DFT results

Formula & Space group & System & Method & Remark & Orientationally averaged effective hole mass (harmonic average) [mₑ] \\
\hline
SrTiO3 & Amm2 & - & RPBE & - & 1.329 \\
InGaTe2 & - & sheet & PBE & doubtful & 2.181 \\